Simulation summary

With LDA, we obtain for a (1 0 0)-oriented surface of LaCu2P2 in I4/mmm (11.6 Å slab) a density of states within about 0.2 eV of the Fermi energy of 0.296 states/eV per atom.